{"compound": "Ca₂Pt₃CuGa₄", "space_group": "No. 115", "method": "r2SCAN", "shortest Cu–Ga bond length [angstrom]": 2.48, "shortest Pt–Ga bond length [angstrom]": 2.48, "shortest Ca–Pt bond length [angstrom]": 3.22}
{"compound": "C8H9Cl2NO4", "space_group": "P-1", "method": "r2SCAN+rVV10", "shortest H–O bond length [angstrom]": 0.99, "shortest H–N bond length [angstrom]": 1.03, "shortest C–H bond length [angstrom]": 1.09, "shortest C–O bond length [angstrom]": 1.22, "dNN(C–C) [angstrom]": 1.36, "shortest C–Cl bond length [angstrom]": 1.72}